- SrO₄Cl₂ in Ccce, no. 68: r2SCAN+D3(BJ) minimum optical phonon frequency ω_min at the Γ point (imaginary modes negative) 94.17 cm^-1
- rhombohedral Bi in R-3m, no. 166, -1.6% equibiaxial strain in (11-20): PET-OMat-S (machine-learned potential) minimum optical phonon frequency ω_min at the Γ point (imaginary modes negative) 75.49 cm^-1